- amorphous SiO2 with 4.1 OH per nm², reaction [C4H7O2]* + HfCl4 → Cl* + [C4H7O2]HfCl3 at a full inhibitor layer of butanoic acid (bound by nPrCOOH + OH* → C4H7O2* + H2O; 3.4 per nm²), less one molecule per cell,, 1.45 nm² cell: r2SCAN+rVV10 (remark: not checked against measurements; one patch of a glass that a learned potential made; the slab has a lower form) ΔE_rxn (separated reactants → adsorbed products) -0.32 eV
- elementary step CCN* + * → CN* + C* on Ir(111): RPBE//rev-vdW-DF2 (remark: not checked against measurements) reaction energy relative to isolated adsorbed species, without coadsorbate interactions 0.46 eV
- the reaction SiI2N(C(CH3)(NCH3))(CH3)* → Me-amd* + SiI2* on Ni-terminated δ-Ni2Si(100) (axes b < a < c), Me-amd: N,N'-dimethylacetamidinate: optB88-vdW//rev-vdW-DF2 (remark: not checked against measurements; a bond is so stretched that an adsorbate may be little more than its pieces) reaction energy relative to isolated adsorbed species, without coadsorbate interactions -0.43 eV
- the reaction C2H6* → 2 CH3* on Al-terminated Al3Ta(110): RPBE//rev-vdW-DF2 (remark: not checked against measurements) reaction energy relative to isolated adsorbed species, without coadsorbate interactions 0.25 eV
- the reaction Zn(C2H5)2F* + RuF4* → Ru(C2H5)F4* + Zn(C2H5)F* on Ru(0001): optB88-vdW//rev-vdW-DF2 (remark: this method puts whole depositions too far uphill) reaction energy relative to isolated adsorbed species, without coadsorbate interactions -0.42 eV
- F-transfer step from adsorbed MoOF4 to the Mo(110) surface, MoOF4* → MoOF3* + F*: RPBE//rev-vdW-DF2 (remark: this method puts whole depositions too far uphill) reaction energy relative to isolated adsorbed species, without coadsorbate interactions -0.79 eV
- amorphous HfO2 with 6.7 OH per 100 Å² of surface, reaction O-H* + Hf(MeCp)2Me2 → O-Hf(MeCp)Me2* + MeCpH (Hf(MeCp)2Me2 = dimethylbis(methylcyclopentadienyl)hafnium) at a full inhibitor layer of acetic acid (bound by AcOH + OH* → C2H3O2* + H2O; 6.7 per nm²), less one molecule per cell,, 1.19 nm² cell: rev-vdW-DF2//r2SCAN+rVV10 (remark: not checked against measurements; a surface atom is drawn up, over an unknown barrier; one patch of a glass that a learned potential made) ΔE_rxn (separated reactants → adsorbed products) 0.19 eV, overall reaction energy, separated reactants to separated products 0.30 eV
- H-containing amorphous SiOCN (11 at.% H, simulated as Si40O40N18C10H14), reaction Si-C + H2 → Si-H + H-C of one molecule with one Si-C bond, at one 1.84 Å bond picked as typical, with the attacked Si bonded to 1 O, 2 N and 1 C, and the leaving C to 2 H and 2 Si at angles of 106°, 113° and 114° to the bond: r2SCAN+rVV10 (remark: this method missed its lab check on reaction energies; the glass is a bond-switching model) ΔrE relative to the infinitely separated molecule and glass, negative if exoergic 1.63 eV